Formula & Space group & Case & Functional & Longest Co bond length in the first coordination shell [Å] & Average transverse strain [%] \\
\hline
monoclinic Co3NiCu2 & Cm & +2% uniaxial strain along [010] & DFT (PBE) & 2.591 & -0.613 \\